r2SCAN+rVV10 with HSE06 band edges predicts that a Ba-on-W substitution (Ba$_\text{W}$) in 2H-tungsten(IV) selenide (Δμ$_i$ = 0 for all elements, relative to the elemental phases) (remark: not checked against measurements) has a formation energy with Fermi level in mid gap of 4.46 eV and a most stable charge with Fermi level in mid gap of -1 e. r2SCAN+rVV10 with HSE06 band edges predicts that interstitial Pd in α-SnO [P4/nmm] (with the pure elements as reservoirs) (remark: an unsure finite-size correction; a lower state may be missing; not checked against measurements) has a formation energy with Fermi level in mid gap of 1.36 eV and a most stable charge with Fermi level in mid gap of 0.00 e. HSE06 hybrid DFT gives a Na-on-Li substitution (Na$_\text{Li}$) in ferroelectric lithium metatantalate [#161] (Δμ$_i$ = 0 for all elements, relative to the elemental phases) (remark: not checked against measurements) a formation energy with Fermi level in mid gap of 0.82 eV, a most stable charge with Fermi level in mid gap of 0.00 e and a formation energy with Fermi level at valence band top (charge 0) of 0.82 eV. HSE06 hybrid DFT predicts that Fe at an interstitial site (Fe$_\text{i}$) in GaAl$_7$N$_8$ [#8] (ordered compound, μ$_i$ set to the pure elements) (remark: a lower state may be missing; a hybrid suits this metal reservoir poorly; not checked against measurements) has a formation energy with Fermi level in mid gap of 5.13 eV, a most stable charge with Fermi level in mid gap of 1 e, a formation energy with Fermi level at valence band top (charge +3) of 0.32 eV, a formation energy with Fermi level at valence band top (charge +2) of 0.56 eV, a formation energy with Fermi level at valence band top (charge +1) of 2.51 eV and a formation energy with Fermi level at valence band top (charge 0) of 6.50 eV. r2SCAN+rVV10 with HSE06 band edges predicts that a Mo-on-Ge substitution (Mo$_\text{Ge}$) in cristobalite-like germanium(IV) selenide [#122] (Δμ$_i$ = 0 for all elements, relative to the elemental phases) (remark: not checked against measurements) has a formation energy with Fermi level in mid gap of 0.77 eV and a most stable charge with Fermi level in mid gap of 0.00 e. rev-vdW-DF2 with HSE06 band edges predicts that Fe at an interstitial site (Fe$_\text{i}$) in 3R-moly disulfide (Δμ$_i$ = 0 for all elements, relative to the elemental phases) (remark: a lower state may be missing; not checked against measurements) has a formation energy with Fermi level in mid gap of 1.60 eV and a most stable charge with Fermi level in mid gap of 1 e. HSE06 hybrid DFT predicts that Al at an interstitial site (Al$_\text{i}$) in h-boron nitride [#194] (Δμ$_i$ = 0 for all elements, relative to the elemental phases) (remark: a lower state may be missing; not checked against measurements) has a formation energy with Fermi level in mid gap of 5.27 eV, a most stable charge with Fermi level in mid gap of 1 e, a formation energy with Fermi level at valence band top (charge +3) of -0.80 eV, a formation energy with Fermi level at valence band top (charge +1) of 2.51 eV, a formation energy with Fermi level at valence band top (charge 0) of 6.66 eV and a formation energy with Fermi level at valence band top (charge -1) of 11.14 eV. HSE06 hybrid DFT gives an Ag-on-Zr substitution (Ag$_\text{Zr}$) in monoclinic zirconium(IV) oxide (Δμ$_i$ = 0 for all elements, relative to the elemental phases) (remark: a hybrid suits this metal reservoir poorly; not checked against measurements) a formation energy with Fermi level in mid gap of 11.62 eV, a most stable charge with Fermi level in mid gap of -2 e, a formation energy with Fermi level at valence band top (charge +1) of 13.33 eV, a formation energy with Fermi level at valence band top (charge 0) of 14.02 eV, a formation energy with Fermi level at valence band top (charge -1) of 14.82 eV and a formation energy with Fermi level at valence band top (charge -2) of 16.89 eV. r2SCAN with HSE06 band edges gives a Ta-on-Ga substitution (Ta$_\text{Ga}$) in β-gallium sesquioxide [#12] (4i Wyckoff site, 6 O neighbours, mean distance 2.00 Å, chemical potentials set to the elemental phases) (remark: a lower state may be missing; not checked against measurements) a formation energy with Fermi level in mid gap of -3.75 eV and a most stable charge with Fermi level in mid gap of 2 e. r2SCAN with HSE06 band edges predicts that Mn on Zn's site in wurtzite ZnO [P63mc] (with the pure elements as reservoirs) (remark: not checked against measurements) has a formation energy with Fermi level in mid gap of -0.73 eV and a most stable charge with Fermi level in mid gap of 1 e. r2SCAN with HSE06 band edges gives Mn at an interstitial site (Mn$_\text{i}$) in anatase titanium(IV) oxide [#141] (Δμ$_i$ = 0 for all elements, relative to the elemental phases) (remark: a lower state may be missing; not checked against measurements) a formation energy with Fermi level in mid gap of -4.10 eV and a most stable charge with Fermi level in mid gap of 3 e. r2SCAN with HSE06 band edges predicts that a C-on-Zr substitution (C$_\text{Zr}$) in HfZrO$_4$ (hafnium zirconate) [#4] (ordered compound, μ$_i$ set to the pure elements) (remark: not checked against measurements) has a formation energy with Fermi level in mid gap of 9.27 eV and a most stable charge with Fermi level in mid gap of 0.00 e. rev-vdW-DF2 with HSE06 band edges gives a Pd-on-La substitution (Pd$_\text{La}$) in A-lanthanum sesquioxide (Δμ$_i$ = 0 for all elements, relative to the elemental phases) (remark: not checked against measurements) a formation energy with Fermi level in mid gap of 7.65 eV and a most stable charge with Fermi level in mid gap of -1 e. r2SCAN with HSE06 band edges predicts that a Si-on-Al substitution (Si$_\text{Al}$) in YAl$_3$N$_4$ [#8] (ordered-alloy cell, site 2a, N coordination number 4, mean distance to these N atoms 1.96 Å, with elemental reference states as the atomic chemical potentials) (remark: not checked against measurements) has a formation energy with Fermi level in mid gap of 0.33 eV and a most stable charge with Fermi level in mid gap of 1 e. HSE06 hybrid DFT gives Fe on Al's site in ScAl7N8 [Cm] (an ordered alloy, on the 2a site with 4 N neighbours at a mean 1.91 Å, with the pure elements as reservoirs) (remark: a hybrid suits this metal reservoir poorly; not checked against measurements) a formation energy with Fermi level in mid gap of 2.81 eV, a most stable charge with Fermi level in mid gap of 0.00 e, a formation energy with Fermi level at valence band top (charge +2) of 2.21 eV, a formation energy with Fermi level at valence band top (charge +1) of 2.24 eV, a formation energy with Fermi level at valence band top (charge 0) of 2.81 eV and a formation energy with Fermi level at valence band top (charge -1) of 6.00 eV. r2SCAN with HSE06 band edges gives As at an interstitial site (As$_\text{i}$) in cubic strontium titanium trioxide (Δμ$_i$ = 0 for all elements, relative to the elemental phases) (remark: a lower state may be missing; not checked against measurements) a formation energy with Fermi level in mid gap of 3.28 eV and a most stable charge with Fermi level in mid gap of 3 e. rev-vdW-DF2 with HSE06 band edges gives a Sr-on-Si substitution (Sr$_\text{Si}$) in GeSi$_3$ [#115] (ordered alloy, 2g site coordinated by 2 Si and 2 Ge (mean distance 2.38 Å), elemental reservoirs) (remark: not converged with the cell's size; not checked against measurements) a formation energy with Fermi level in mid gap of 2.50 eV and a most stable charge with Fermi level in mid gap of 0.00 e. rev-vdW-DF2 with HSE06 band edges gives a Bi-on-Hf substitution (Bi$_\text{Hf}$) in t-hafnium(IV) oxide (Δμ$_i$ = 0 for all elements, relative to the elemental phases) (remark: not checked against measurements) a formation energy with Fermi level in mid gap of 7.32 eV and a most stable charge with Fermi level in mid gap of -1 e. rev-vdW-DF2 with HSE06 band edges predicts that Ru at an interstitial site (Ru$_\text{i}$) in α-aluminium trifluoride (Δμ$_i$ = 0 for all elements, relative to the elemental phases) (remark: a lower state may be missing; not checked against measurements) has a formation energy with Fermi level in mid gap of 7.32 eV and a most stable charge with Fermi level in mid gap of 1 e. rev-vdW-DF2 with HSE06 band edges gives Ti at an interstitial site (Ti$_\text{i}$) in ZnInGaO$_4$ (IGZO) [#160] (Δμ$_i$ = 0 for all elements, relative to the elemental phases) (remark: a lower state may be missing; an unsure finite-size correction; the guest may have taken a host atom's site; not checked against measurements) a formation energy with Fermi level in mid gap of -4.67 eV and a most stable charge with Fermi level in mid gap of 4 e. r2SCAN with HSE06 band edges gives a Ga-on-Y substitution (Ga$_\text{Y}$) in cubic yttrium sesquioxide [#206] (8a site, 6-fold coordinated by O, average neighbour distance 2.28 Å, with elemental reservoirs) (remark: not checked against measurements) a formation energy with Fermi level in mid gap of 5.71 eV and a most stable charge with Fermi level in mid gap of 0.00 e. rev-vdW-DF2 with HSE06 band edges gives N on O's site in tetragonal BaTiO3 [P4mm] (on the 2c site with 2 Ti neighbours at a mean 1.99 Å, with the pure elements as reservoirs) (remark: the perfect host is probably unstable at 0 K; not checked against measurements) a formation energy with Fermi level in mid gap of 4.82 eV and a most stable charge with Fermi level in mid gap of -1 e. r2SCAN with HSE06 band edges gives Cl on O's site in Dy2O3 [Ia-3] (with the pure elements as reservoirs) (remark: the guest's 4f shell is frozen; not checked against measurements) a formation energy with Fermi level in mid gap of 2.59 eV and a most stable charge with Fermi level in mid gap of 1 e. HSE06 hybrid DFT gives F on N's site in wurtzite InN [P63mc] (with the pure elements as reservoirs) (remark: an unsure finite-size correction; not checked against measurements) a formation energy with Fermi level in mid gap of -4.68 eV, a most stable charge with Fermi level in mid gap of 2 e and a formation energy with Fermi level at valence band top (charge +2) of -5.36 eV. HSE06 hybrid DFT predicts that H at an interstitial site (H$_\text{i}$) in zinc-blende aluminum monophosphide [#216] (Δμ$_i$ = 0 for all elements, relative to the elemental phases) (remark: not checked against measurements) has a formation energy with Fermi level in mid gap of 1.26 eV, a most stable charge with Fermi level in mid gap of 1 e, a formation energy with Fermi level at valence band top (charge +1) of 0.12 eV and a formation energy with Fermi level at valence band top (charge -1) of 2.85 eV. r2SCAN with HSE06 band edges gives a vanadium-on-C substitution in 3C-carborundum [#216] (Δμ$_i$ = 0 for all elements, relative to the elemental phases) (remark: not checked against measurements) a formation energy with Fermi level in mid gap of 5.96 eV and a most stable charge with Fermi level in mid gap of 2 e. HSE06 hybrid DFT predicts that a Si-on-O substitution (Si$_\text{O}$) in YAG (yttrium aluminium garnet) [#230] (Δμ$_i$ = 0 for all elements, relative to the elemental phases) (remark: not checked against measurements) has a formation energy with Fermi level in mid gap of 7.51 eV, a most stable charge with Fermi level in mid gap of 4 e, a formation energy with Fermi level at valence band top (charge +4) of -5.08 eV, a formation energy with Fermi level at valence band top (charge +2) of 2.52 eV, a formation energy with Fermi level at valence band top (charge 0) of 11.52 eV and a formation energy with Fermi level at valence band top (charge -2) of 22.01 eV. r2SCAN with HSE06 band edges gives Cr at an interstitial site (Cr$_\text{i}$) in ceria (ceric oxide) (Δμ$_i$ = 0 for all elements, relative to the elemental phases) (remark: a lower state may be missing; not checked against measurements) a formation energy with Fermi level in mid gap of -0.86 eV and a most stable charge with Fermi level in mid gap of 3 e. rev-vdW-DF2 with HSE06 band edges predicts that Pt at an interstitial site (Pt$_\text{i}$) in ZB indium monoarsenide (Δμ$_i$ = 0 for all elements, relative to the elemental phases) (remark: a lower state may be missing; not checked against measurements) has a formation energy with Fermi level in mid gap of 1.37 eV and a most stable charge with Fermi level in mid gap of 1 e. rev-vdW-DF2 with HSE06 band edges predicts that a La-on-Ga substitution (La$_\text{Ga}$) in zinc-blende gallium(III) antimonide [#216] (Δμ$_i$ = 0 for all elements, relative to the elemental phases) (remark: an unsure finite-size correction; not converged with the cell's size; not checked against measurements) has a formation energy with Fermi level in mid gap of -0.12 eV and a most stable charge with Fermi level in mid gap of 0.00 e. HSE06 hybrid DFT predicts that O on As's site in zinc-blende AlAs [F-43m] (with the pure elements as reservoirs) (remark: not checked against measurements) has a formation energy with Fermi level in mid gap of -1.21 eV, a most stable charge with Fermi level in mid gap of 1 e, a formation energy with Fermi level at valence band top (charge +1) of -2.26 eV, a formation energy with Fermi level at valence band top (charge 0) of -0.86 eV and a formation energy with Fermi level at valence band top (charge -1) of 0.55 eV. r2SCAN with HSE06 band edges gives Cu at an interstitial site (Cu$_\text{i}$) in B$_4$C (tetraboron carbide) [#8] (Δμ$_i$ = 0 for all elements, relative to the elemental phases) (remark: a lower state may be missing; not checked against measurements) a formation energy with Fermi level in mid gap of 3.64 eV and a most stable charge with Fermi level in mid gap of 1 e.